Calculated properties

According to r2SCAN meta-GGA, a (011̄2)-oriented surface of rhombohedral alite (Ca₃SiO₅) has a surface formation energy of 1.26 J/m^2.